Within r2SCAN+rVV10, the etch step (*C)Si(OH)3 + H2O(g) + H2O(g) → *CH + H2O(g) + Si(OH)4(g) (H2O breaking the last Si-C back bond, with a second H2O as the proton's relay; once the site has reacted with 2 H2O) on 4H-SiC(0001):H (1 H per top Si) (0.98 nm² slab model) (remark: on the hexagonally stacked one of this polytype's two terraces; other bonds change too) is found to have a barrier ZPE correction (referenced to the adsorbed initial state) of -0.15 eV and a ZPE correction to the transition-state energy relative to the separated reactants of 0.04 eV. Within r2SCAN+rVV10, the etch step (*Ge)(*GeH)2Ge(OH) + H2O(g) → (*Ge)(*GeH)Ge(OH)2 + *GeH2 (H2O breaking the Ge-Ge chain bond) on H-Ge(110) surface with each top Ge atom singly terminated (1.36 nm² slab model) is found to have a barrier ZPE correction (referenced to the adsorbed initial state) of -0.11 eV, a ZPE correction to the transition-state energy relative to the separated reactants of -0.04 eV, a ΔZPE_ads (before reaction) of 0.07 eV and a zero-point energy difference, product minus isolated reactants of 0.01 eV. Within r2SCAN+rVV10, the etch step (*NH)2(*O)Si(OH) + H2O(g) + H2O(g) → (*NH)2Si(OH)2 + *OH + H2O(g) (H2O breaking the Si-O back bond, with a second H2O as the proton's relay) on amorphous Si2N2O with 1.7 × 10¹⁴ NH2/cm², 3.4 × 10¹⁴ OH/cm² and 3.4 × 10¹⁴ NH/cm² (Si site, starting coordination 2 O (1.62, 1.66 Å) + 2 N (1.70, 1.73 Å), rupture of the 1.66 Å bond, lateral cell area 1.18 nm²) (remark: one patch of a glass that a learned potential made; one site of one small amorphous model; the surface is metastable, as it has a lower form) is found to have a barrier ZPE correction (referenced to the adsorbed initial state) of -0.07 eV, a ZPE correction to the transition-state energy relative to the separated reactants of 0.14 eV and a ZPVE correction to ΔE_coads of the two molecules in the pre-reaction state of 0.22 eV. The etch step (*O)SiCl3 + HCl(g) → *OH + SiCl4(g) (HCl breaking the last Si-O back bond; once the site has reacted with 2 HCl) on SiO2(101) (α-cristobalite, 4.9 Cl/nm²) (1.63 nm² slab model) was studied in r2SCAN+rVV10, where its barrier ZPE correction (referenced to the adsorbed initial state) equals 0.00 eV, its ZPE correction to the transition-state energy relative to the separated reactants equals 0.03 eV, its ΔZPE_ads (before reaction) equals 0.03 eV and its vibrational zero-point energy of the separated products relative to that of the separated reactants equals 0.11 eV. Within r2SCAN+rVV10, the ligand transfer F* + B(CH3)3 → CH3* + BF(CH3)2, which hands CH3 to a top Hf atom (originally bonded to 6 F) on amorphous HfF4 (1.39 nm² cell) (remark: one site of one small amorphous model) is found to have a ZPE correction to E_a (from the adsorbed state) of 0.01 eV, a zero-point energy correction to the transition-state energy, relative to the separated reactants of 0.06 eV, a zero-point vibrational energy correction to the adsorption energy before reaction of 0.05 eV and a difference in zero-point vibrational energy between the separated products and the separated reactants of -0.03 eV. Within r2SCAN+rVV10, the reaction GeH4(g) → GeH3* + H* (dissociative adsorption; GeH3 goes to the In atom and H to the N atom) at two bonded surface atoms (bare In and bare N) on clean (10-10) surface of InN (lateral cell area of 1.61 nm²) (remark: the saddle may be that of another motion) is found to have a ZPE correction to the forward barrier from an intermediate of -0.02 eV and a zero-point energy correction to the transition-state energy relative to the separated reactants of -0.05 eV. The etch step *Y + *OH + HF(g) → *Y-F + H2O(g) (HF turning OH into H2O; once the site has reacted with 1 HF) on Y2O3(111) (bixbyite, Ia-3, clean surface) (1.94 nm² slab model) was studied in r2SCAN+rVV10, where its barrier ZPE correction (referenced to the adsorbed initial state) equals 0.00 eV, its ZPE correction to the transition-state energy relative to the separated reactants equals 0.06 eV, its ΔZPE_ads (before reaction) equals 0.06 eV and its vibrational zero-point energy of the separated products relative to that of the separated reactants equals 0.02 eV. The reaction O-H* + SnI4 → O-SnI3* + HI (first ligand exchange) on hydroxylated bixbyite In2O3(111), with 3.4 bridging OH per nm² (1.78 nm² cell) was studied in r2SCAN+rVV10 (remark: the saddle may be that of another motion), where its zero-point vibrational contribution to the activation energy out of the adsorbed precursor state equals -0.16 eV and its zero-point energy correction to the transition-state energy relative to the separated reactants equals -0.14 eV. The etch step (*N)2SiF2 + CH3F(g) → (*N)SiF3 + *N(CH3) (CH3F breaking the Si-N back bond; once the site has reacted with 1 HF; the site also has a dative bond to *NH2) on β-phase Si3N4 (0001) surface functionalized with fluorine at 6.0 atoms/nm² and NH at 6.0 groups/nm² (1.50 nm² slab model) was studied in r2SCAN+rVV10, where its barrier ZPE correction (referenced to the adsorbed initial state) equals -0.03 eV, its ZPE correction to the transition-state energy relative to the separated reactants equals 0.00 eV, its ΔZPE_ads (before reaction) equals 0.03 eV and its zero-point energy difference, product minus isolated reactants equals 0.10 eV. The etch step (*Si)SiF3 + H2O(g) → *SiH + SiF3(OH)(g) (H2O breaking the last Si-Si back bond; once the site has reacted with 2 F2) on F-Si(110) surface with each top Si atom singly terminated (1.25 nm² slab model) was studied in r2SCAN+rVV10, where its barrier ZPE correction (referenced to the adsorbed initial state) equals 0.08 eV, its ZPE correction to the transition-state energy relative to the separated reactants equals 0.12 eV and its ΔZPE_ads (before reaction) equals 0.04 eV. The reaction O-H* + Ta(NMe2)5 → O-Ta(NMe2)4* + HNMe2 (first ligand exchange) on hydroxylated wurtzite ZnO(0001) with 5.6×10¹⁴ cm⁻² bridging OH groups (lateral cell area of 1.08 nm²) was studied in r2SCAN+rVV10 (remark: the polar slab has an unscreened field), where its zero-point vibrational contribution to the activation energy out of the adsorbed precursor state equals -0.10 eV, its zero-point energy correction to the transition-state energy relative to the separated reactants equals -0.06 eV, its ΔE_ZPE of adsorption, prior to reaction equals 0.04 eV and its zero-point vibrational contribution to the energy of reaction, from isolated reactants to isolated products equals 0.09 eV. Within r2SCAN+rVV10, the reaction H* + H* → H2(g) (recombinative desorption) at two bonded surface atoms (Ga-H and As-H) on otherwise uncovered (110) GaAs at a lateral lattice strain of +1.5% (lateral cell area of 1.39 nm²) is found to have a ZPE contribution to the activation energy of -0.08 eV and a change in the reaction energy on including ZPE, with the products fully separated of -0.12 eV. Within r2SCAN+rVV10, the etch step (*F)(*NH)AlF2 → the surface without it + AlF3(g) (AlF3 leaving; once the site has reacted with 3 HF) on bare AlN(10-10) slab (0.93 nm² slab model) (remark: it's only for a move to another site; the saddle may be that of another motion) is found to have a zero-point correction to the activation barrier (from an intermediate) of 0.00 eV. Within r2SCAN+rVV10, the reaction GeCl3* + H* → GeCl2* + HCl(g) (elimination from an adsorbed fragment; the group's Cl leaves with the other site's H) at neighbouring atoms of two dimers in one row (Ge-GeCl3 and Ge-H) on 2×1-reconstructed Si(001) with all other surface sites terminated by H (lateral cell size 2.36 nm²) is found to have a ΔZPE of the activation barrier of -0.11 eV. The etch step *RuCl + *Cl → RuCl2(g) (the Ru is an adatom, and takes Cl from the terrace) on (110) surface of RuAl with 6.0 terrace Cl per nm² (A = 1.00 nm² per surface cell) was studied in r2SCAN+rVV10 (remark: r2SCAN+rVV10's magnetism here may be an artefact), where its zero-point-energy contribution to the activation barrier equals -0.01 eV. Within r2SCAN+rVV10, the reaction O-In(acac)2* + H2O → O-In(OH)(acac)* + Hacac (co-reactant's ligand exchange; following O-H* + In(acac)3 → O-In(acac)2* + Hacac; the grafted In is bonded to one O and two OH of the surface) on hydroxylated β-Ga2O3 substrate, (010) face, OH site density 5.8 nm^-2 (terminal) and 5.8 nm^-2 (bridging) (lateral cell area of 1.37 nm²) (remark: the reference surface relaxed to a lower form) is found to have a zero-point vibrational contribution to the activation energy out of the adsorbed precursor state of -0.11 eV, a zero-point energy correction to the transition-state energy relative to the separated reactants of 0.03 eV, a ΔE_ZPE of adsorption, prior to reaction of 0.14 eV and a zero-point vibrational contribution to the energy of reaction, from isolated reactants to isolated products of 0.10 eV. The reaction O-H* + GeI4 → O-GeI3* + HI (first ligand exchange) on monoclinic HfO2(-111) bearing 2.3 terminal OH and 2.3 bridging OH per nm² (hydroxylated) (lateral cell size 1.31 nm²) was studied in r2SCAN+rVV10 (remark: the saddle may be that of another motion), where its zero-point correction to the activation barrier (from an intermediate) equals -0.13 eV and its zero-point energy correction to the transition-state energy relative to the separated reactants equals 0.02 eV. Within r2SCAN+rVV10, the reaction CoCp(CO)2 → Co(C5H5)(CO)* + CO* (dissociative adsorption) on bare Pd(111) facet (lateral cell area of 1.05 nm²) (remark: r2SCAN+rVV10's magnetism here may be an artefact) is found to have a zero-point vibrational contribution to the activation energy out of the adsorbed precursor state of -0.05 eV, a zero-point energy correction to the transition-state energy relative to the separated reactants of -0.07 eV, a ΔE_ZPE of adsorption, prior to reaction of -0.03 eV and a zero-point vibrational contribution to the energy of reaction, with the separated reactants as the zero of energy and the product as the final state of -0.06 eV. The reaction InMe3 → InMe2* + Me* (dissociative adsorption) on clean r-TiO2(110) (lateral cell area of 1.15 nm²) was studied in r2SCAN+rVV10 (remark: sensitive to the slab's thickness), where its zero-point vibrational contribution to the activation energy out of the adsorbed precursor state equals -0.02 eV, its zero-point energy correction to the transition-state energy relative to the separated reactants equals -0.01 eV, its ΔE_ZPE of adsorption, prior to reaction equals 0.02 eV and its zero-point vibrational contribution to the energy of reaction, with the separated reactants as the zero of energy and the product as the final state equals -0.01 eV. Within r2SCAN+rVV10, the reaction O-H* + O-TiCl3* → (O)2TiCl2* + HCl (later ligand exchange; following O-H* + TiCl4 → O-TiCl3* + HCl; the grafted Ti is bonded to two O and one OH of the surface) on amorphous Ta2O5 with a surface OH concentration of 4.7 per nm² (lateral cell area of 1.27 nm²) (remark: one patch of a glass that a learned potential made) is found to have a ZPE contribution to the activation energy of -0.05 eV.